HISS gives ZnAl5Ag12 (space group #189) a calculated band gap of 0.00 eV.
MEAM (force field) gives AuCd-type PtMo (+1% uniaxial strain along [100]) a volume of 14.9 Å^3/atom.